## reaction Al(CH$_{3}$)$_{2}$ClI* → Al(CH$_{3}$)ClI* + CH$_{3}$* on Al-terminated D0₂₃-ZrAl$_{3}$(110)
harmonic transition-state theory on optB88-vdW//rev-vdW-DF2 results
remark: the same calculation in rev-vdW-DF2 missed its lab check on barriers
log10 of the forward rate constant in s⁻¹ (200 °C): 2.1
log10 of the forward rate constant in s⁻¹ (300 °C): 4.0
log10 of the forward rate constant in s⁻¹ (400 °C): 5.3
log10 of the backward rate constant in s⁻¹ (300 °C, per site at unit coverages): 0.7

## amorphous indium-zinc oxide (1:1 In:Zn), O atom (neighbours In at 2.12 Å (which has 5 O), In at 2.14 Å (5 O), Zn at 2.15 Å (4 O), In at 2.19 Å (5 O); 2.6 Å from the defect) at an O vacancy with one H 3.6 Å away (charge -1; as H on metal; the missing O was bonded to 1 In and 3 Zn; the metals nearest to the vacant site are In at 2.0 Å, Zn at 2.1 Å, In at 2.4 Å, In at 2.6 Å and Zn at 3.1 Å)
r2SCAN results
remark: such values missed their lab check; a learned potential made the glass; it may ionize in a larger cell; metals trap two of the electrons, and in HSE06 such forms are almost never as stable as charge +1
quadrupole coupling C_Q of ¹⁷O: 2.87 MHz
field-gradient asymmetry η: 0.89

## fluorinated monoclinic HfO$_{2}$($\bar{1}$11) surface at a F coverage of 18.3 nm⁻², etch step *HfF4 + *O + HF(g) + HF(g) → *HfF4-F + *O-H + HF(g) (HF splitting its H-F bond over HfF4 and O, with a second HF as the proton's relay), at a site where one Hf atom starts bonded to O at 1.96, O at 1.98, O at 2.22, F at 2.01, F at 2.05, F at 2.14, F at 2.34 Å, 1.31 nm² cell
RPBE//r2SCAN+rVV10 results
remark: not checked against measurements; a better way to the gas may need less; the surface is metastable, as it has a lower form
overall barrier (largest rise from any state to a later one, desorption included): 1.62 eV

## protolytic elimination of HCl from Ta(CH$_{3}$)$_{3}$Cl$_{2}$ + HCOOH to form Ta(HCOO)(CH$_{3}$)$_{3}$Cl in the gas phase
CCSD(T)//ωB97X-D3(BJ) results
remark: the same calculation in ωB97M-V missed its lab check on activation energies; the saddle lies below the separated products; its basis overbinds saddles with such heavy atoms, so the barrier is probably too low
activation enthalpy at 298 K (from separated reactants, singlet path): -2.3 kJ/mol

## P at the Σ13 (320)[001] symmetric tilt grain boundary in fcc Cu, one solute atom per 0.69 nm²
PBEsol results
remark: the same calculation in r2SCAN missed its lab check
segregation energy from a substitutional site in bulk Cu (negative if bound) (most stable site): -0.77 eV

## hexagonal lanthanum sesquioxide (P$\bar{3}$m1, #164), Mn in an interstitial position
r2SCAN with HSE06 band edges results
remark: a lower state may be missing; less sure for a partly filled d or f shell; r2SCAN misplaces the host's 4f levels; a charge may not be stable; the host's gap may be too narrow
transition level above valence band (-4/-5): 5.00 eV
transition level below conduction band (-4/-5): 0.28 eV

## wurtzite aluminium nitride, Ni at the Al position, charge -2, 1 unpaired electron
HSE06 results
remark: rough, as an atom is too loosely held to be harmonic
stretching force constant between Ni and N (the nearest N): 5.6 eV/Å²
stretching force constant between Ni and N (the 2nd to 3rd nearest N): 2.8 eV/Å²
stretching force constant between Ni and N (the 4th nearest N): 2.7 eV/Å²

## α-cristobalite SiO$_{2}$(101) surface with 4.9 single silanol groups/nm², reaction Ge-O-H* + Sn(NMe2)4 → Ge-O-Sn(NMe2)3* + HNMe2 (next cycle's ligand exchange; following O-H* + GeCl4 → O-GeCl3* + HCl and then O-GeCl3* + H2O → O-GeCl2(OH)* + HCl and then O-GeCl2(OH)* + H2O → O-GeCl(OH)2* + HCl and then O-GeCl(OH)2* + H2O → O-Ge(OH)3* + HCl; the grafted Ge is bonded to one O of the surface), 1.63 nm² cell
transition-state theory on rev-vdW-DF2//r2SCAN+rVV10 results
remark: r2SCAN+rVV10 missed its lab check on barriers; a lower path may exist
log10 of the rate constant of crossing the barrier in s⁻¹ (from the adsorbed state, 100 °C): 7.9
log10 of the rate constant of crossing the barrier in s⁻¹ (from the adsorbed state, 200 °C): 8.9
log10 of the rate constant of crossing the barrier in s⁻¹ (from the adsorbed state, 300 °C): 9.5
log10 of the rate constant of crossing the barrier in s⁻¹ (from the adsorbed state, 400 °C): 10.0

## amorphous InGaZnO$_{4}$ with a surface OH density of 6.9 nm⁻², reaction OH* + MeOH → OMe* + H2O (surface group's replacement), 1.16 nm² cell
HSE06-D3(BJ)//r2SCAN+rVV10 results
remark: one patch of a glass that a learned potential made
lowest unoccupied level of the slab (after the step, with any gaseous product gone, relative to vacuum): -3.63 eV

## N2H4 adsorbed on Rh(100)
r2SCAN+rVV10//rev-vdW-DF2 results
remark: the same calculation in rev-vdW-DF2 missed its lab check
adsorption energy (negative if bound): -1.89 eV
formation energy (against NH3(g) and H2(g)): 0.16 eV

## Si–N bond-breaking reaction between H$_{3}$PO$_{4}$ and SiF$_{3}$-NHSiH$_{3}$ (silicon nitride in the cluster approximation) under aqueous conditions, 4 further explicit waters, etchant at 1 mol/L, associative path
ωB97M-V/SMD//B3LYP-D4 results
remark: this method missed its lab check
electronic energy of the fourth transition state relative to the separated reactants (H transfer): -100.0 kJ/mol
electronic energy of the fourth intermediate relative to the separated reactants (adduct): -103.2 kJ/mol
electronic energy of the fifth transition state relative to the separated reactants (Si-N breaks): -50.1 kJ/mol
electronic energy of the product complex relative to the separated reactants: -110.6 kJ/mol

## gas-phase protolysis of Si(CH$_{3}$)$_{3}$(N(CH$_{3}$)$_{2}$) by CH$_{3}$SH to Si(CH$_{3}$)$_{3}$(SCH$_{3}$) + HN(CH$_{3}$)$_{2}$
CCSD(T)//ωB97X-D3(BJ) results
reaction enthalpy at 298 K: -5.0 kJ/mol